We ran HSE on Ga4AlP4As [I-4m2] and found that its atomic volume is 20.9 Å³/atom.

When B-type yttrium oxide ([100]–[010] shear strain: +2.25%) is calculated with SOGGA, the energy difference ΔE with respect to the unstrained lattice is 2.059 meV atom⁻¹ and the shear stress σs is 2.186 GPa.

When Pd2LaMg2 [Fmmm] is calculated with HSE03, the density of electronic states g(E) within roughly 0.4 eV on either side of the Fermi level is 0.452 states/eV per atom.

When AgNaSe [F-43m] is calculated with r²SCAN, the atomic volume is 22.9 Å³/atom.